DFT results

compound & symmetry & theory & net magnetic moment μ [μB/atom] \\
\hline
NaCuZnTe2 & P3m1 & SCAN & 0.0 \\